revPBE gives a (0001) film of Ga13C2 (about 12 Å thick, with In for the outermost Ga) a density of states within about 0.2 eV of the Fermi level of 0.295 states/eV per atom.
r2SCAN predicts that NbMo in Cmmm has a density of states within about 0.2 eV of the Fermi level of 0.653 states/eV per atom.